When a neutral Al(Zr) center (14-fold site) in Zr₂Pd₂Ag₂InAl in P4̄m2 (32-atom host supercell) is calculated with r2SCAN, the mean radial displacement of the defect's first coordination shell (positive outward) is -0.057 angstrom and the maximum host-atom displacement is 0.331 angstrom.
When a neutral Cu(Si) center in Ag₂CuSiS₄ in I4̄ (32-atom host supercell) is calculated with r2SCAN, the mean radial displacement of the defect's first coordination shell (positive outward) is 0.068 angstrom and the maximum host-atom displacement is 0.140 angstrom.
When a neutral Al vacancy (4-fold site) in NbNi2Al3 in P4/mmm (24-atom cell) is calculated with r2SCAN, the mean radial displacement of the defect's first coordination shell (positive outward) is -0.030 angstrom and the maximum host-atom displacement is 0.048 angstrom.
We ran r2SCAN on a neutral Pt-on-La antisite in La2Pt4Ga3Al in P-4m2 (30-atom cell) and found that its mean radial displacement of the defect's first coordination shell (positive outward) is -0.016 angstrom and its maximum host-atom displacement is 0.085 angstrom.
When a neutral V(Cu) center (4-fold site) in hexagonal CuS (36-atom host supercell) is calculated with r2SCAN, the mean radial displacement of the defect's first coordination shell (positive outward) is 0.029 angstrom and the maximum host-atom displacement is 0.096 angstrom.
We ran r2SCAN on a neutral Mo-on-Al antisite (next to 3 Al, 12 Co and 1 Mo) in NbMoCo8Al2 in P3m1 (36-atom cell) and found that its mean radial displacement of the defect's first coordination shell (positive outward) is 0.003 angstrom and its maximum host-atom displacement is 0.054 angstrom.
We ran rVV10 on a neutral Zr(Te) center (site 4 of 7) in HfZr₃STe₇ in P3m1 (48-atom host supercell) and found that its mean radial displacement of the defect's first coordination shell (positive outward) is -0.128 angstrom and its maximum host-atom displacement is 0.203 angstrom.
When a neutral V(Al) center (next to 2 As and 2 Sb) in In₂Al₂AsSb₃ in P1 (32-atom host supercell) is calculated with r2SCAN, the mean radial displacement of the defect's first coordination shell (positive outward) is -0.145 angstrom and the maximum host-atom displacement is 0.344 angstrom.
We ran PBEsol on a neutral Pu(In) center in Pu₂Ni₂In in P4/mbm (30-atom host supercell) (remark: not the ground state) and found that its mean radial displacement of the defect's first coordination shell (positive outward) is 0.055 angstrom and its maximum host-atom displacement is 0.055 angstrom.
When a neutral V(As) center (site 6 of 7) in Ga₃Al₅As₇Sb in Cm (32-atom host supercell) is calculated with r2SCAN, the mean radial displacement of the defect's first coordination shell (positive outward) is -0.298 angstrom and the maximum host-atom displacement is 0.696 angstrom.
When a neutral La vacancy (next to 4 Ru and 10 Sn) in La3Ru2Sn7 in P2/m (24-atom cell) is calculated with PBEsol, the mean radial displacement of the defect's first coordination shell (positive outward) is 0.007 angstrom and the maximum host-atom displacement is 0.605 angstrom.
When a neutral V(In) center (next to 3 As and 1 Sb) in In₃GaAs₃Sb in Pmm2 (32-atom host supercell) is calculated with r2SCAN, the mean radial displacement of the defect's first coordination shell (positive outward) is -0.646 angstrom and the maximum host-atom displacement is 2.346 angstrom.
When a neutral V(C) center (next to 4 Hf and 2 Ti) in HfTi₂C₃ in I4/mmm (30-atom host supercell) is calculated with r2SCAN, the mean radial displacement of the defect's first coordination shell (positive outward) is 0.067 angstrom and the maximum host-atom displacement is 0.131 angstrom.
When a neutral Cd-on-Zr antisite in CdZrF6 in Fm-3m (32-atom cell) is calculated with r2SCAN, the mean radial displacement of the defect's first coordination shell (positive outward) is 0.073 angstrom and the maximum host-atom displacement is 0.073 angstrom.
We ran r2SCAN on a neutral V(Ca) center in BaCaZnSe₃ in Cmcm (36-atom host supercell) and found that its mean radial displacement of the defect's first coordination shell (positive outward) is 0.032 angstrom and its maximum host-atom displacement is 0.128 angstrom.
When a neutral V(Te) center (site 2 of 6) in HfZrPtTe₆ in P3m1 (36-atom host supercell) is calculated with r2SCAN+D3(BJ), the mean radial displacement of the defect's first coordination shell (positive outward) is 0.410 angstrom and the maximum host-atom displacement is 0.485 angstrom.
We ran PBEsol on a neutral V(Ca) center in rorisite (CaFCl) (+1.2% biaxial strain in the (001) plane, 24-atom supercell) and found that its mean radial displacement of the defect's first coordination shell (positive outward) is 0.199 angstrom and its maximum host-atom displacement is 0.199 angstrom.
We ran r2SCAN+D3(BJ) on a neutral I(Cl) center in Y₂H₂ClI₃ in P3m1 (32-atom host supercell) and found that its mean radial displacement of the defect's first coordination shell (positive outward) is 0.063 angstrom and its maximum host-atom displacement is 0.106 angstrom.
When a neutral V(Cd) center (next to 2 S and 2 Se) in Cd₃Zn₃S₄Se₂ in P1 (36-atom host supercell) is calculated with r2SCAN, the mean radial displacement of the defect's first coordination shell (positive outward) is -0.139 angstrom and the maximum host-atom displacement is 0.191 angstrom.
When a neutral V(N) center (site 2 of 2) in Y₂ScZr₃N₆ in C2/m (36-atom host supercell) is calculated with r2SCAN, the mean radial displacement of the defect's first coordination shell (positive outward) is 0.080 angstrom and the maximum host-atom displacement is 0.121 angstrom.
When a neutral Mg(Ga) center in MgAu₈Ga₂ in P1̄ (33-atom host supercell) is calculated with r2SCAN, the mean radial displacement of the defect's first coordination shell (positive outward) is 0.025 angstrom and the maximum host-atom displacement is 0.178 angstrom.
When a neutral Ru(Rh) center (site 2 of 2) in Ru₂Rh₃CoAl₆ in I4/mmm (24-atom host supercell) is calculated with r2SCAN, the mean radial displacement of the defect's first coordination shell (positive outward) is -0.024 angstrom and the maximum host-atom displacement is 0.026 angstrom.
When a neutral Sn(In) center in Rh₆In₃B₂Sn₂ in P6̄2m (26-atom host supercell) is calculated with r2SCAN, the mean radial displacement of the defect's first coordination shell (positive outward) is -0.018 angstrom and the maximum host-atom displacement is 0.035 angstrom.
We ran r2SCAN on a neutral La vacancy in Ba3MgLa3Se8 in R-3m (30-atom cell) and found that its mean radial displacement of the defect's first coordination shell (positive outward) is 0.161 angstrom and its maximum host-atom displacement is 0.527 angstrom.
When a neutral V(C) center (site 1 of 4) in Hf₃Ta₄C₇ in C2/m (42-atom host supercell) is calculated with r2SCAN, the mean radial displacement of the defect's first coordination shell (positive outward) is 0.111 angstrom and the maximum host-atom displacement is 0.147 angstrom.
When a neutral V(Ca) center (12-fold site) in Ca₆ZnAl in C2/m (32-atom host supercell) is calculated with r2SCAN, the mean radial displacement of the defect's first coordination shell (positive outward) is -0.054 angstrom and the maximum host-atom displacement is 0.230 angstrom.
When a neutral Cu vacancy in Mg3Y3Cu2Ga in P31m (27-atom cell) is calculated with r2SCAN, the mean radial displacement of the defect's first coordination shell (positive outward) is 0.056 angstrom and the maximum host-atom displacement is 0.074 angstrom.
We ran r2SCAN on a neutral Cr vacancy in Ba3CrO5 in I4/mcm (36-atom cell) and found that its mean radial displacement of the defect's first coordination shell (positive outward) is 0.350 angstrom and its maximum host-atom displacement is 0.432 angstrom.
We ran r2SCAN on a neutral Al-on-Ru antisite in Mo5RuAl2 in P-4m2 (32-atom cell) and found that its mean radial displacement of the defect's first coordination shell (positive outward) is -0.003 angstrom and its maximum host-atom displacement is 0.033 angstrom.
We ran r2SCAN on a neutral Ga(Al) center in InGaAl₂N₄ in I4̄2m (32-atom host supercell) and found that its mean radial displacement of the defect's first coordination shell (positive outward) is 0.050 angstrom and its maximum host-atom displacement is 0.050 angstrom.
When a neutral V(Nb) center in Nb₂PtSi₂ in P4/mbm (30-atom host supercell) is calculated with r2SCAN, the mean radial displacement of the defect's first coordination shell (positive outward) is -0.040 angstrom and the maximum host-atom displacement is 0.188 angstrom.
When a neutral V(Zr) center (site 2 of 2) in Pb₃Zr₂TiO₉ in P3m1 (30-atom host supercell) is calculated with r2SCAN, the mean radial displacement of the defect's first coordination shell (positive outward) is 0.161 angstrom and the maximum host-atom displacement is 0.559 angstrom.